Calculated properties

BiIn3Se6 (P21/m), (010) surface, 4.1 Å film by r2SCAN+rVV10 -> electron affinity 4.06 eV
BeCdSe2 (100) surface (No. 31), film 5.8 angstroms in thickness by mTASK -> electron affinity 2.58 eV